First-principles data

BEEF-vdW on rescaled rev-vdW-DF2 geometries gives Pd in place of one Ni atom in the top plane of the Ni-terminated δ-Ni2Si(100) surface (axes b < a < c) (remark: the same calculation in rev-vdW-DF2 missed its lab check on pure metals; the clean slab may be magnetic) a substitution energy (Pd taken from solid Pd, Ni returned to ferromagnetic solid Ni) of -0.42 eV.
r2SCAN+rVV10 on rescaled rev-vdW-DF2 geometries predicts that one zinc atom incorporated on the silicon sublattice of TiSi at 0.7 Å below the Si/Ti-terminated (210) face (lattice parameters b < c < a) (remark: the same calculation in rev-vdW-DF2 missed its lab check on pure metals; run without spin, though it may be magnetic) has a substitution energy (Zn taken from solid Zn, Si returned to solid Si) of 1.50 eV and a segregation energy (from the like site 5.0 Å deep, negative if this site is favored) of 0.33 eV.